Calculated properties

Sn3Ti2S10 (#12), uniaxial strain ε = +1.5% along [010] / rev-vdW-DF2 / volume 22.0 Å³/atom